Calculated properties

HfO2 [Pca21], vacancy of O, on the O site with 4 Hf neighbours at a mean 2.18 Å, net spin 1 μB at charge +1 and 0 μB at charge 0, in a metastable form at charge +1 by DFT-HSE06 (remark: such energies were too low in their lab check) -> vertical emission energy if radiative (electron capture at charge +1) 1.22 eV, vertical photoionization energy (electron release from charge 0) 3.28 eV, vertical emission energy if radiative (hole capture at charge 0) 2.81 eV, vertical photoionization energy (hole release from charge +1) 4.87 eV